Calculated properties

compound  space group  system  method  median energy of optical transitions [eV]
gamma-TeO2  -  +2% axial strain in the [001] direction  HSE06+BSE  6.214
Be6CdHgSe8  F-43m, #216  -  r2SCAN-L  6.091